Simulation summary

[r2SCAN+U] Fe2O5P (C2/c) (remark: without scattering by spins): BTE-calculated LTC along the a axis at 300 K using r2SCAN+U = 4.88 W m-1 K-1, b-axis lattice thermal conductivity κl at T = 300 K from Boltzmann transport theory at the r²SCAN+U level = 4.57 W m-1 K-1, κph ∥ c (300 K, BTE, r2SCAN with Hubbard U) = 3.92 W m-1 K-1, largest eigenvalue of κ_lat (r2SCAN+U, phonon BTE, T = 300 K) = 4.90 W m-1 K-1, average lattice thermal conductivity of the isotopically pure crystal at 300 K (BTE, r2SCAN+U) = 4.29 W m-1 K-1
[r2SCAN+U] barium copper oxide BaCu3O4 (Cmmm) (remark: without scattering by spins): BTE-calculated LTC along the a axis at 300 K using r2SCAN+U = 7.08 W m-1 K-1, b-axis lattice thermal conductivity κl at T = 300 K from Boltzmann transport theory at the r²SCAN+U level = 6.74 W m-1 K-1, κph ∥ c (300 K, BTE, r2SCAN with Hubbard U) = 2.83 W m-1 K-1, largest eigenvalue of κ_lat (r2SCAN+U, phonon BTE, T = 300 K) = 7.08 W m-1 K-1, average lattice thermal conductivity of the isotopically pure crystal at 300 K (BTE, r2SCAN+U) = 5.58 W m-1 K-1